First-principles data

MoIr2 in Pnma was studied in r²SCAN, where its net moment equals 0.00 μB/atom.
Ag₂CdSnSeS₃ in Cm, No. 8 was studied in HSE06 with spin-orbit coupling where it matters, at 300 K, where its density-of-states mass of the holes in HSE06 equals 1.05 mₑ.
Ba₂GeS₄ in Pnma, No. 62 was studied in r²SCAN, where its bulk modulus equals 35 GPa.
Sc₃As₂Se in Pmmn, No. 59 (spin-orbit: if heavy) was studied in phonons alone in r2SCAN, at 300 K, where its phonon-limited resistivity at 300 K in r2SCAN, with any correction for spin-orbit coupling equals 22.42 μΩ cm and its mean free path of electrons at 300 K in r2SCAN, with any correction for spin-orbit coupling equals 9.9 nm.
Within r²SCAN, magnesium phosphide (MgP₄) in P2₁/c, No. 14 (gap: HSE06, wavelength: 589, thickness: 500) is found to have a calculated Kane energy of the transition across the least direct gap of 0.00 eV.
Within TASK, BeZnGe₂As₄ in I4̄, No. 82 is found to have a calculated band gap of 1.27 eV.
Within Boltzmann equation in r2SCAN, scandium aluminum oxide (Sc₃AlO₆) in R3̄, No. 148 is found to have a share of the lattice thermal conductivity that is tunnelling between modes at 300 K by the Boltzmann equation in r2SCAN of 4.52 %, a ratio of the best direction's lattice thermal conductivity to the worst's at 300 K by the Boltzmann equation in r2SCAN of 1.15, a lattice thermal conductivity in r2SCAN at 300 K in the worst direction of 15.67 W/(m K), a mean width of the phonons, as a share of their frequency, at 300 K by the Boltzmann equation in r2SCAN of 1.13 % and a mean lattice thermal conductivity at 300 K by the Boltzmann equation in r2SCAN of 17.20 W/(m K).
Within Boltzmann equation in r2SCAN+rVV10, mercury cadmium zinc telluride (Hg₂Cd₂ZnTe₅) in I4̄m2, No. 119 is found to have a share of the lattice thermal conductivity that is tunnelling between modes at 300 K by the Boltzmann equation in r2SCAN of 12.78 %, a ratio of the best direction's lattice thermal conductivity to the worst's at 300 K by the Boltzmann equation in r2SCAN of 1.66, a lattice thermal conductivity in its worst direction at 300 K by the Boltzmann equation in r2SCAN of 0.52 W/(m K), a mean width of the phonons, as a share of their frequency, at 300 K by the Boltzmann equation in r2SCAN of 5.60 % and a mean lattice thermal conductivity at 300 K by the Boltzmann equation in r2SCAN of 0.75 W/(m K).
Within r²SCAN, the (1 0 1) face of Ho₂Pt₂Cd₃ intermetallic in Cmmm, No. 65 is found to have a work function of 3.81 eV.
YRe₂SiC in Pnma, No. 62 was studied in r²SCAN, where its density equals 10.67 g/cm³, its energy above competing phases equals -52 meV/atom, its cohesive energy equals 6.86 eV/atom and its states at Fermi level equals 0.34 per eV per atom.
The (2 1 3) face of copper manganese aluminum selenide (Cu₂MnAlSe₄) in I4̄, No. 82 was studied in r²SCAN, where its surface energy equals 0.53 J/m2.
Within r2SCAN+rVV10, from the optical spectrum, lanthanum palladium selenide (LaPd₃Se₄) in Pm3̄n, No. 223 is found to have a plasma energy of the free electrons of 2.46 eV.